{"formula": "amorphous SiO₂ film surface with an areal OH density of 4.1/nm²", "case": "reaction aniline → NHPh* + H* (by N-H scission, opening one of the surface's Si-O bonds), in-plane cell area 1.45 nm²", "xc": "r²SCAN+rVV10", "remark": "this method missed its lab check on barriers; one patch of a glass that a learned potential made; the slab has a lower form", "energy barrier with respect to the adsorbed state [eV]": 1.82, "TS energy relative to separated reactants [eV]": 0.69}
{"formula": "W", "sg": "Im3̄m", "case": "vacancy-mediated migration of Li, substitutional on the W site, paired with V_W", "xc": "r2SCAN", "remark": "not checked against measurements", "migration barrier in all three dimensions [eV]": 1.87, "highest transition-state energy among the impurity hops, referenced to the ground-state impurity–vacancy complex [eV]": 0.57, "solute–vacancy binding enthalpy at 0 K (positive when the pair is bound) [eV]": 0.03}
{"formula": "FeB-type TiSi", "case": "J ⟂ [010] within the (001) surface plane, single crystal, Fuchs-Sondheimer-type diffuse surfaces with p = 0", "xc": "r²SCAN + a Boltzmann size-effect model", "remark": "not checked against measurements; its bulk resistivity comes from a calculation that missed its lab check", "line resistivity at 295 K (5 nm CD, aspect ratio 1) [uOhm cm]": 84.6, "line resistivity at 295 K (10 nm CD, aspect ratio 1) [uOhm cm]": 52.6, "line resistivity at 295 K (20 nm CD, aspect ratio 1) [uOhm cm]": 36.2}
{"formula": "clean Si(001)-(2×1) surface", "case": "reaction Si3H8(g) → Si3H7* + H* (dissociative adsorption) at neighbouring atoms of two dimers in one row (bare Si and bare Si), in-plane supercell area 2.36 nm²", "xc": "transition-state theory on r²SCAN+rVV10", "remark": "this method missed its lab check on barriers", "log10[k(800 °C)/s⁻¹], starting from the adsorbed state": 10.9, "log10[k(1000 °C)/s⁻¹], starting from the adsorbed state": 11.1}
{"formula": "reduced-density amorphous InGaZnO₄ (ρ = 5.24 g cm⁻³)", "case": "O atom (bonded to 2 In and 1 Zn at 1.94 to 2.08 Å), sample 7, generated by quenching, no defect introduced", "xc": "r2SCAN", "remark": "such values missed their lab check; a learned potential made the glass", "¹⁷O C_Q [MHz]": 5.27, "asymmetry parameter of the nuclear quadrupole interaction": 0.45}
{"formula": "La-doped monoclinic ZrO₂ (P21/c) with La on 6.25% of cation sites and charge-compensating vacancies on 1.56% of O sites", "case": "εxx = εyy = +2% referred to the polar phase's (111) plane, this phase's own lowest-energy orientation, one SQS realization, Zr₃₀La₂O₆₃", "xc": "HSE06 on r²SCAN+rVV10 geometries", "remark": "not checked against measurements", "calculated energy gap (counting any defect levels) [eV]": 5.03}
{"formula": "ferroelectric orthorhombic HfO₂", "case": "As interstitial (Asᵢ)", "xc": "r2SCAN", "net atomic charge of As from Bader analysis, defect charge state +5 [e]": 2.88, "net atomic charge of As from Bader analysis, defect charge state +3 [e]": 1.88, "net atomic charge of As from Bader analysis, defect charge state +1 [e]": 0.74, "net atomic charge of As from Bader analysis, defect charge state -1 [e]": -0.33}
{"formula": "gaseous TaF(OH)⁺", "case": "triplet, cation of: fluoro(hydroxo)tantalum", "xc": "ωB97M-V//ωB97X-D3(BJ)", "remark": "the singlet is spin-contaminated, so the true gap is probably about twice this", "singlet energy relative to the triplet (without ZPE) [eV]": 0.10}
{"formula": "the gas-phase ion-pair formation e⁻ + MoOBr2 → MoBr2⁺ + O⁻ + e⁻", "xc": "CCSD(T)//ωB97X-D3(BJ)", "remark": "not checked against measurements; some of this molecule's thresholds have a large triples correction", "0 K thermochemical threshold energy [eV]": 13.81}
{"formula": "bare TiN(100) slab", "case": "reaction RuCp2 → C10H9Ru* + H* (by C-H scission, on the surface's metal atoms; RuCp2 = bis(cyclopentadienyl)ruthenium) at a full inhibitor layer of acetic acid (bound by AcOH → C2H3O2* + ½ H2; 5.6 per nm²), less one molecule per cell,, in-plane cell area 1.78 nm²", "xc": "r²SCAN+rVV10", "remark": "not checked against measurements; from a constrained structure, not a true saddle", "TS energy relative to separated reactants [eV]": 0.49, "energy barrier with respect to the adsorbed state [eV]": 1.61, "ΔETS = ETS(with inhibitor) − ETS(without inhibitor), best site on each surface [eV]": -0.25}
{"formula": "La-doped rutile TiO₂ with 4 La replacing Ti and 2 O vacancies per 8 formula units", "case": "lowest arrangement found, stress-free, space group Cc, the ideal rutile cell's axes a ≤ b", "xc": "PBEsol on r²SCAN+rVV10 geometries", "remark": "not checked against measurements; the rutile cell is probably only metastable; the rutile cell is partly reconstructed", "avg. La Born effective charge (BEC, aa component) [e]": 4.37, "bb component of the Born effective charge tensor averaged over La sites [e]": 4.37, "site-averaged BEC of La along c [e]": 4.32, "avg. Ti Born effective charge (BEC, aa component) [e]": 4.39, "bb component of the Born effective charge tensor averaged over Ti sites [e]": 4.39, "site-averaged BEC of Ti along c [e]": 5.09}
{"formula": "amorphous phase of In-Ga-Zn-O with 2:1:1 cation stoichiometry", "case": "O atom (neighbours Ga at 2.01 Å (which has 5 O), In at 2.03 Å (4 O), In at 2.27 Å (5 O), In at 2.27 Å (5 O); 2.59 Å from the defect) at an O vacancy (charge 0; the missing O was bonded to 4 In; nearest metals In at 1.7 Å, In at 1.9 Å, In at 2.4 Å, In at 2.7 Å and In at 3.6 Å), 1 eV broadening applied, energy calibrant: measured ZnO peak", "xc": "r²SCAN with a full core hole", "remark": "such values missed their lab check; a learned potential made the glass", "E_onset (O K-edge, σ = 0.25 Mb) [eV]": 531.41, "center of mass of the O K-edge XAS spectrum between 528 and 548 eV [eV]": 538.34, "position of the 1st of 3 absorption peaks at the O K edge [eV]": 532.5, "position of the 2nd of 3 oxygen K-edge absorption peaks [eV]": 534.8, "O K-edge XANES peak position (peak 3 of 3) [eV]": 537.6}
{"formula": "MoP", "sg": "P6̄m2", "case": "freestanding (0001) thin film (t = 1.43 nm), 9 atomic layers thick, Mo-terminated top and bottom, current in the [11̄00] direction at 300 K", "xc": "PBEsol on rescaled r²SCAN geometries", "remark": "not checked against measurements", "ballistic conductance divided by width (Gb/W) [G₀/nm]": 11.4, "Sharvin conductance per unit area [×10¹⁵ S/m²]": 0.623, "ballistic conductance per area normalized to the bulk value": 1.00, "σ/σ_bulk (same constant τ)": 0.596}
{"formula": "amorphous Ga2O3", "case": "O atom (bonded to 3 Ga; 2.42 Å from the defect) (the lower in coupling of 2 such) at an O vacancy holding one H (charge -1; as H on metal; the missing O was bonded to 3 Ga; nearest metals Ga at 1.3 Å, Ga at 1.8 Å, Ga at 2.5 Å, Ga at 3.0 Å and Ga at 3.1 Å)", "xc": "HSE06 on r²SCAN geometries", "remark": "such values missed their lab check; a learned potential made the glass; metals trap two of the electrons, and in HSE06 such forms are almost never as stable as charge +1", "¹⁷O C_Q [MHz]": 3.89}
{"formula": "amorphous phase of In-Ga-Zn-O with 2:2:1 cation stoichiometry", "case": "O atom (bonded to 1 In and 2 Ga; 3.34 Å from the defect) at interstitial H (charge -1; as H on metal; nearest metals Ga at 1.5 Å, Ga at 2.5 Å, In at 2.6 Å, In at 3.0 Å and In at 3.1 Å)", "xc": "LAK on r²SCAN geometries", "remark": "such values missed their lab check; a learned potential made the glass; usually not the lowest form at this charge; includes a lasting rearrangement of the glass", "¹⁷O C_Q [MHz]": 2.51}
{"formula": "amorphous phase of In-Ga-Zn-O with 3:1:2 cation stoichiometry", "case": "O atom (bonded to 2 Ga and 2 Zn; 3.07 Å from the defect) at interstitial H (charge -1; as H on metal; nearest metals Zn at 1.7 Å, Zn at 1.7 Å, In at 3.0 Å, In at 3.2 Å and Ga at 3.3 Å)", "xc": "LAK on r²SCAN geometries", "remark": "such values missed their lab check; a learned potential made the glass; the structure isn't a minimum in HSE06; usually not the lowest form at this charge; includes a lasting rearrangement of the glass; the sign means little, as η is near 1", "¹⁷O C_Q [MHz]": -2.08}